First-principles data

Ba4Bi4Se11 (space group Pnnm)
functional: r²SCAN+rVV10
magnetic moment: 0.00 μB/atom

Y$_4$MgN$_3$ (space group P6$_3$/mmc, no. 194)
functional: r2SCAN meta-GGA
elongation of the Wulff polyhedron: 1
Wulff shape flatness: 1.27

ScV$_3$O$_9$ (space group C2/c, no. 15)
functional: HSE06 hybrid DFT
calculated bandgap: 4.11 eV

HfTi$_{15}$N$_{16}$ (space group Im-3m, no. 229), dilute solid solution of hafnium
functional: r2SCAN meta-GGA
enthalpy of solution of the dopant: -2.50 eV
E$_{sol}$(dopant) at the solubility limit: 0.30 eV
solute misfit volume ΔV: 5.1 Å3
vacancy–solute binding energy E$_b$: 0.12 eV

bixbyite dysprosium oxide
functional: HSE06 hybrid DFT
remark: 4f levels left out
calculated smallest direct band-gap energy E$_g$,dir: 5.50 eV
measured: band gap = 5.0 eV

RhHg$_7$As$_{16}$ (space group P1, no. 1)
functional: r²SCAN+rVV10
calculated bandgap: 0.00 eV

La2PBr2 (space group P-3m1)
functional: vdW-DF3-opt2
magnetic moment: 0.00 μB/atom

In6S7 (space group P21/m)
functional: r2SCAN meta-GGA
calculated density: 4.98 g cm⁻³
energy relative to the most stable decomposition products: 23 meV/atom
cohesive energy of the solid: 3.40 eV/atom

SiAs$_4$Se$_8$ (space group P-4, no. 81)
functional: HSE06 hybrid DFT
calculated bandgap: 1.81 eV

Mg$_2$CdZnSe$_4$ (space group I-42m, no. 121)
functional: HSE06 hybrid DFT
calculated smallest direct band-gap energy E$_g$,dir: 2.72 eV
calculated electronic band gap E$_g$ with SOC included: 2.58 eV

CdInSbTe (space group R3m), (01-18) surface
functional: r²SCAN+rVV10
semilocal EA: 4.50 eV
IE (semilocal DFT): 5.02 eV

Ca$_3$Ag$_3$SiP$_2$ (space group P-62m, no. 189)
functional: r2SCAN meta-GGA
shear modulus μ: 42 GPa
Young's modulus of elasticity: 105 GPa

Zr5Sn2C3 (space group R-3m), (0001) surface
functional: r2SCAN meta-GGA
H adsorption energy (r2SCAN): -1.531 eV
r²SCAN adsorption energy of CO: -3.23 eV
difference in adsorption energy (H minus CO) at the r2SCAN level: 1.70 eV

ZrNbO$_4$F (space group P222$_1$, no. 17), (100) face
functional: r2SCAN meta-GGA
ionization potential: 8.60 eV

CdGa$_6$Te$_{10}$ (space group C2, no. 5)
functional: r²SCAN+rVV10
calculated density: 5.60 g cm⁻³
energy relative to the most stable decomposition products: 5 meV/atom
cohesive energy of the solid: 3.02 eV/atom

La3Cu3Bi4 (space group I-43d)
functional: r²SCAN+rVV10
ΔE$_f$: -0.78 eV/atom

La$_2$Au$_6$Sn (space group P-3m1, no. 164)
functional: r2SCAN meta-GGA
volume per atom: 22.7 A^3/atom

hafnium germanate (space group I4$_1$/amd, no. 141)
functional: a fit to the RPA's screening (on r²SCAN's bands)
inverse screening radius: 1.46 Å⁻¹

LaMn2Ge2 (space group I4/mmm)
functional: r2SCAN meta-GGA
ΔE$_f$: -0.65 eV/atom

U2Al (space group P6/mmm)
functional: r²SCAN, from the Fermi surface
mean free-carrier plasma frequency ω$_{pl}$: 4.70 eV

TiVO$_4$ (space group P2/c, no. 13)
functional: r²SCAN+U
largest site-resolved magnetic moment: 0.79 μB
magnetisation μ$_{0M}$: 0.19 T
energy advantage of parallel spin alignment over the best alternative arrangement: 2.4 meV per magnetic atom

MgSnN2 (space group Pna21), neutral N vacancy
functional: r²SCAN with the RPA's correction
N vacancy formation energy with RPA correction: 2.09 eV

MoRu$_3$ (space group P6$_3$/mmc, no. 194)
functional: DFT (PBEsol)
ΔE$_f$: -0.05 eV/atom

BN (space group F-43m), B on N's site
functional: r²SCAN, against HSE06's band edges
donor level below the CBM: 4.20 eV
peak emission energy E$_{em}$ of the defect: 1.06 eV
classical energy barrier to non-radiative capture at the defect: 0.42 eV